Relaxed structures from a DFT study of the ligand transfer F* + TiCl4 → Cl* + TiFCl3, which hands Cl to a top Al atom (originally bonded to 5 F) on α-AlF3(01-12) at its fivefold site

They can include metastable forms and reference structures, such as a clean host or a free molecule. Learned potentials proposed many of the starting structures, and made any amorphous part.

A slab (Al48Cl4F144Ti), relaxed in r2SCAN+rVV10 with the first 56 atoms held:
197
Lattice="13.872 0 0 0.5614 13.8607 0 0 0 27.5" pbc="T T F"
F 6.68 0.451 6
F 13.616 0.451 6.001
F 3.353 3.916 6
F 10.285 3.914 6.001
F 6.958 7.379 6.001
F 13.898 7.383 6
F 3.633 10.847 6
F 10.57 10.849 6
F 1.965 0.369 7.363
F 8.901 0.369 7.363
F 3.991 1.794 7.396
F 10.927 1.794 7.397
F 5.574 3.834 7.363
F 12.509 3.834 7.362
F 0.663 5.26 7.395
F 7.6 5.259 7.396
F 2.246 7.3 7.363
F 9.181 7.299 7.362
F 4.272 8.725 7.396
F 11.207 8.725 7.395
F 5.854 10.765 7.363
F 12.791 10.765 7.363
F 0.944 12.19 7.396
F 7.88 12.19 7.396
Al 0.153 0.141 7.579
Al 7.089 0.141 7.579
Al 3.762 3.606 7.579
Al 10.697 3.606 7.58
Al 0.434 7.072 7.579
Al 7.37 7.071 7.579
Al 4.042 10.536 7.579
Al 10.978 10.537 7.579
Al 3.605 0.18 7.966
Al 10.541 0.18 7.967
Al 0.277 3.646 7.966
Al 7.214 3.645 7.967
Al 3.886 7.111 7.966
Al 10.822 7.111 7.965
Al 0.559 10.576 7.966
Al 7.494 10.576 7.966
F 6.93 1.913 8.076
F 13.866 1.913 8.076
F 2.002 3.298 8.083
F 8.938 3.297 8.086
F 3.603 5.378 8.076
F 10.539 5.378 8.075
F 5.611 6.763 8.085
F 12.546 6.763 8.082
F 7.211 8.843 8.075
F 14.147 8.843 8.077
F 2.283 10.227 8.084
F 9.219 10.228 8.083
F 3.883 12.308 8.076
F 10.819 12.308 8.077
F 5.891 13.693 8.084
F 12.827 13.693 8.084
F 11.081 3.34 9.422
F 0.81 6.808 9.425
F 7.75 6.802 9.423
F 4.42 10.268 9.42
F 11.355 10.271 9.424
F 1.089 13.736 9.424
F 8.034 13.727 9.418
F 4.126 3.358 9.453
F 3.292 0.598 9.614
F 10.231 0.604 9.617
F 6.899 4.081 9.607
F 13.85 4.07 9.618
F 3.575 7.52 9.618
F 10.508 7.534 9.615
F 7.181 10.996 9.615
F 14.115 11 9.615
F 5.461 0.588 10.872
F 12.392 0.6 10.887
F 0.667 2.017 10.883
F 7.618 2.011 10.861
F 2.136 4.066 10.929
F 9.073 4.068 10.852
F 4.28 5.477 10.934
F 11.212 5.483 10.89
F 5.74 7.524 10.875
F 12.67 7.533 10.878
F 0.944 8.95 10.883
F 7.882 8.941 10.887
F 2.407 10.998 10.878
F 9.344 10.99 10.878
F 4.557 12.405 10.871
F 11.492 12.414 10.888
Al 0.275 0.279 11.141
Al 7.211 0.273 11.129
Al 10.819 3.743 11.139
Al 0.552 7.209 11.144
Al 7.487 7.201 11.138
Al 4.159 10.672 11.137
Al 11.096 10.674 11.141
Al 3.888 3.735 11.21
Al 3.745 0.271 11.349
Al 7.36 3.741 11.322
Al 7.63 10.671 11.349
Al 10.68 0.283 11.355
Al 0.419 3.748 11.357
Al 4.023 7.21 11.356
Al 10.96 7.213 11.35
Al 0.694 10.678 11.351
F 3.498 2.022 11.619
F 10.425 2.046 11.615
F 5.627 3.396 11.605
F 12.53 3.423 11.607
F 7.113 5.5 11.618
F 14.029 5.513 11.613
F 2.266 6.894 11.618
F 9.206 6.886 11.611
F 3.769 8.978 11.6
F 10.708 8.975 11.617
F 5.877 10.35 11.611
F 12.811 10.353 11.613
F 7.387 12.435 11.613
F 14.313 12.441 11.614
F 2.55 13.808 11.61
F 9.488 13.815 11.612
F 6.909 0.745 12.861
F 13.843 0.742 12.88
F 10.498 4.2 12.885
F 7.18 7.648 12.883
F 14.109 7.682 12.879
F 3.853 11.133 12.877
F 10.785 11.141 12.878
F 7.826 3.478 13.03
F 3.628 4.143 12.952
F 11.059 0.021 13.081
F 0.773 3.469 13.073
F 11.344 6.94 13.072
F 4.426 6.997 13.069
F 1.081 10.406 13.071
F 8.021 10.387 13.067
F 4.692 13.819 13.061
F 4.293 2.093 14.321
F 5.794 4.144 14.262
F 9.05 0.637 14.447
F 11.171 2.152 14.441
F 12.654 4.097 14.416
F 0.92 5.617 14.385
F 2.383 7.596 14.426
F 9.326 7.569 14.4
F 4.547 9.091 14.449
F 11.476 9.078 14.413
F 6.009 11.038 14.407
F 12.936 11.035 14.416
F 1.209 12.543 14.406
F 8.173 12.529 14.367
Al 0.376 0.42 14.53
Al 7.314 0.397 14.504
F 2.12 0.628 14.452
Al 10.91 3.888 14.538
F 7.884 5.611 14.529
Al 0.646 7.354 14.53
Al 7.586 7.364 14.535
Al 4.262 10.825 14.53
Al 11.196 10.815 14.526
Al 4.048 3.838 14.684
Al 7.477 3.846 14.806
Al 3.9 0.408 14.896
Al 10.819 0.396 14.93
Al 0.563 3.872 14.913
Al 4.148 7.335 14.909
Al 11.092 7.335 14.908
Al 0.83 10.8 14.913
Al 7.771 10.802 14.901
F 3.837 5.573 15.043
F 5.706 0.067 15.092
F 12.616 0.097 15.1
F 0.232 2.067 15.128
F 7.165 2.071 15.062
F 2.327 3.539 15.054
F 9.259 3.582 15.134
F 10.779 5.532 15.133
F 5.967 7.032 15.113
F 12.885 7.036 15.096
F 0.511 9.003 15.135
F 7.465 9.004 15.142
F 2.63 10.503 15.098
F 9.57 10.488 15.097
F 4.145 12.465 15.144
F 11.069 12.459 15.138
F 4.574 3.58 16.389
F 3.669 0.836 16.489
F 10.53 0.81 16.514
F 7.047 4.143 16.465
F 3.883 7.723 16.506
F 10.772 7.747 16.487
F 0.535 11.23 16.491
F 7.485 11.248 16.476
Cl 0.186 4.425 16.953
Ti 5.67 3.531 17.976
Cl 7.014 1.859 18.357
Cl 6.266 5.348 19.002
Cl 3.964 2.961 19.184

A slab (Al48Cl4F144Ti), relaxed in r2SCAN+rVV10 with the first 56 atoms held:
197
Lattice="13.872 0 0 0.5614 13.8607 0 0 0 27.5" pbc="T T F"
F 6.68 0.451 6
F 13.616 0.451 6.001
F 3.353 3.916 6
F 10.285 3.914 6.001
F 6.958 7.379 6.001
F 13.898 7.383 6
F 3.633 10.847 6
F 10.57 10.849 6
F 1.965 0.369 7.363
F 8.901 0.369 7.363
F 3.991 1.794 7.396
F 10.927 1.794 7.397
F 5.574 3.834 7.363
F 12.509 3.834 7.362
F 0.663 5.26 7.395
F 7.6 5.259 7.396
F 2.246 7.3 7.363
F 9.181 7.299 7.362
F 4.272 8.725 7.396
F 11.207 8.725 7.395
F 5.854 10.765 7.363
F 12.791 10.765 7.363
F 0.944 12.19 7.396
F 7.88 12.19 7.396
Al 0.153 0.141 7.579
Al 7.089 0.141 7.579
Al 3.762 3.606 7.579
Al 10.697 3.606 7.58
Al 0.434 7.072 7.579
Al 7.37 7.071 7.579
Al 4.042 10.536 7.579
Al 10.978 10.537 7.579
Al 3.605 0.18 7.966
Al 10.541 0.18 7.967
Al 0.277 3.646 7.966
Al 7.214 3.645 7.967
Al 3.886 7.111 7.966
Al 10.822 7.111 7.965
Al 0.559 10.576 7.966
Al 7.494 10.576 7.966
F 6.93 1.913 8.076
F 13.866 1.913 8.076
F 2.002 3.298 8.083
F 8.938 3.297 8.086
F 3.603 5.378 8.076
F 10.539 5.378 8.075
F 5.611 6.763 8.085
F 12.546 6.763 8.082
F 7.211 8.843 8.075
F 14.147 8.843 8.077
F 2.283 10.227 8.084
F 9.219 10.228 8.083
F 3.883 12.308 8.076
F 10.819 12.308 8.077
F 5.891 13.693 8.084
F 12.827 13.693 8.084
F 11.086 3.335 9.418
F 0.809 6.806 9.42
F 4.42 10.274 9.42
F 11.355 10.271 9.424
F 1.093 13.736 9.424
F 8.031 13.722 9.416
F 4.126 3.356 9.452
F 7.733 6.818 9.456
F 3.292 0.601 9.616
F 10.228 0.605 9.616
F 6.888 4.086 9.601
F 13.855 4.07 9.619
F 3.583 7.53 9.614
F 10.508 7.532 9.615
F 7.181 10.983 9.619
F 14.111 11.004 9.613
F 7.613 2.004 10.836
F 9.074 4.058 10.846
F 5.459 0.593 10.874
F 12.393 0.601 10.879
F 0.673 2.018 10.885
F 2.142 4.072 10.936
F 4.277 5.477 10.928
F 11.222 5.478 10.879
F 5.745 7.528 10.924
F 12.668 7.531 10.868
F 7.878 8.936 10.939
F 0.941 8.953 10.877
F 2.402 11.004 10.871
F 9.342 10.989 10.876
F 4.557 12.415 10.878
F 11.488 12.413 10.886
Al 0.275 0.28 11.14
Al 7.209 0.271 11.127
Al 10.825 3.742 11.13
Al 0.546 7.212 11.135
Al 4.155 10.679 11.135
Al 11.092 10.67 11.14
Al 3.892 3.737 11.205
Al 7.492 7.196 11.211
Al 10.681 0.281 11.35
Al 7.359 3.733 11.298
Al 4.018 7.217 11.341
Al 0.691 10.68 11.349
Al 3.744 0.278 11.354
Al 0.424 3.75 11.358
Al 10.96 7.208 11.352
Al 7.627 10.67 11.356
F 3.494 2.029 11.623
F 10.43 2.046 11.614
F 5.626 3.391 11.604
F 12.537 3.419 11.608
F 7.112 5.476 11.629
F 14.029 5.513 11.614
F 2.26 6.896 11.599
F 9.22 6.865 11.615
F 3.758 8.986 11.594
F 10.709 8.972 11.616
F 5.87 10.36 11.616
F 12.81 10.356 11.613
F 7.383 12.439 11.609
F 14.312 12.443 11.614
F 2.55 13.812 11.616
F 9.487 13.82 11.612
F 13.837 0.744 12.878
F 6.905 0.75 12.864
F 10.502 4.205 12.871
F 14.094 7.684 12.866
F 10.784 11.14 12.877
F 3.837 11.153 12.868
F 7.798 3.4 13.003
F 3.657 4.127 12.965
F 4.394 6.988 13.043
F 7.241 7.59 12.974
F 4.135 0.006 13.077
F 11.072 0.018 13.074
F 0.802 3.475 13.073
F 11.347 6.933 13.072
F 1.075 10.408 13.07
F 8.024 10.421 13.07
F 2.118 0.647 14.441
F 9.055 0.647 14.412
F 4.3 2.128 14.446
F 11.224 2.152 14.425
F 5.794 4.125 14.4
F 12.679 4.123 14.364
F 7.89 5.54 14.389
F 0.948 5.626 14.399
F 2.367 7.639 14.357
F 4.554 9.104 14.393
F 11.477 9.078 14.411
F 12.933 11.039 14.428
F 5.998 11.072 14.402
F 1.216 12.547 14.404
F 8.174 12.536 14.393
Al 0.376 0.423 14.526
Al 7.315 0.398 14.505
Al 10.947 3.888 14.512
Al 0.641 7.364 14.513
F 9.348 7.555 14.452
Al 4.258 10.833 14.513
Al 11.19 10.812 14.526
Al 7.538 3.812 14.745
Al 4.028 3.872 14.705
Al 7.608 7.302 14.712
Al 4.118 7.366 14.841
Al 3.889 0.406 14.923
Al 10.823 0.398 14.912
Al 0.561 3.88 14.906
Al 11.097 7.332 14.918
Al 0.83 10.801 14.912
Al 7.758 10.792 14.899
F 3.77 5.596 15.001
F 5.89 6.958 15.041
F 5.702 0.085 15.107
F 12.62 0.093 15.108
F 0.227 2.074 15.118
F 7.191 2.065 15.105
F 2.325 3.54 15.088
F 9.302 3.535 15.074
F 10.795 5.514 15.145
F 12.893 7.021 15.078
F 0.502 9.005 15.139
F 7.408 9.023 15.091
F 2.631 10.495 15.089
F 9.565 10.484 15.101
F 4.126 12.469 15.133
F 11.063 12.464 15.127
F 3.843 7.757 16.437
F 3.606 0.786 16.518
F 10.514 0.829 16.489
F 7.3 4.181 16.451
F 10.862 7.751 16.511
F 0.549 11.23 16.493
F 7.476 11.233 16.479
Cl 14.005 4.409 16.943
Cl 4.566 3.807 17.109
Cl 7.874 6.875 17.109
Ti 6.31 5.244 17.793
F 5.221 6.42 18.426
Cl 7.14 4.351 19.556
